Calculated properties

manganese metasilicate clinopyroxene | r2SCAN0, Reuss's bound, as under hydrostatic pressure | bulk modulus 72 GPa [experimental value: bulk modulus = 102 GPa (clinopyroxene P21/c)]